First-principles data

| crystal | case | theory | remark | H − H(separated reactants) at 298 K [kJ mol⁻¹] |
|---|---|---|---|---|
| an intermediate of the gas-phase ligand exchange CoCp(CO)2 + AlH3 → CoH(CO)2 + AlH2Cp | singlet, with both the old and the new bonds | PW6B95-D3(BJ)//ωB97X-D3(BJ) | not checked against measurements | -4.3 |
| exit-channel complex of the gas-phase PtCl₂(CO)₂ + AlI₃ → PtClI(CO)₂ + AlClI₂ ligand exchange | singlet | r²SCAN-D4//ωB97X-D3(BJ) | not checked against measurements | -121.2 |
| encounter complex for gas-phase conversion of SiH₂Cl₂ and AlI₃ into SiH₂ClI and AlClI₂ by ligand exchange | singlet | PW6B95-D3(BJ)//ωB97X-D3(BJ) | not checked against measurements | -38.4 |
| reactant-side complex along the gas-phase abstraction path from GeCl₂ + SiH₃ to GeCl + SiH₃Cl | doublet | r²SCAN-D4//ωB97X-D3(BJ) | not checked against measurements | -119.4 |
| the reactant complex of the gas-phase abstraction Ga(C2H5)3 + OH → Ga(CH3CH)(C2H5)2 + H2O | doublet | PBE0-D3(BJ)//ωB97X-D3(BJ) | not checked against measurements | -190.6 |
| intermediate of the gas-phase ligand exchange TiCpCl3 + Al(CH3)3 → Ti(CH3)CpCl2 + Al(CH3)2Cl | singlet, with both the old and the new bonds | r²SCAN-D4//ωB97X-D3(BJ) | not checked against measurements | -1.0 |
| the product complex of the gas-phase reaction CH3C(O)OH + Si(OCH3)(OSiH3)3 → Si(OH)(OSiH3)3 + CH3OC(CH3)O | singlet; second reactant: a molecular model of a methoxy group; surface modeled: silica | ωB97M-V//ωB97X-D3(BJ) | not checked against measurements | -51.3 |
| the reactant complex of the gas-phase reaction HF + Si(NH2)3 → H + SiF(NH2)3 | doublet; second reactant: a molecular model of a K centre, which is a threefold Si with an unpaired electron; surface modeled: silicon nitride | PBE0-D3(BJ)//ωB97X-D3(BJ) | not checked against measurements | -50.2 |